{"compound": "Y2HfTaZn12", "space_group": "P-6m2, hexagonal", "method": "MACE-MPA-0 (machine-learned potential)", "lowest Γ-point phonon frequency excluding acoustic modes (imaginary reported as negative) [cm^-1]": 51.24}
{"compound": "La4InGaN2", "space_group": "P-6m2, hexagonal", "method": "DFT-HSE06", "electronic density of states near the Fermi level (within about 0.2 eV) [states/eV per atom]": 0.785}
{"compound": "Cr6O", "space_group": "P-31m, trigonal", "method": "PET-OMat-S (machine-learned potential)", "G_VRH [GPa]": 22.75, "VRH Young's modulus [GPa]": 59.08, "second-order elastic constant C11 [GPa]": 76.03, "second-order elastic constant C12 [GPa]": 41.01, "second-order elastic constant C13 [GPa]": 25.00, "second-order elastic constant C33 [GPa]": 106.3}
{"compound": "Pu4BiAs3", "space_group": "Pm-3m", "method": "DFT-PBEsol", "density [g/cm^3]": 11.31, "average nearest-neighbor distance [Å]": 2.958, "lattice parameter a [Å]": 5.915, "average As-site bond length (6 nearest neighbors) [Å]": 2.958}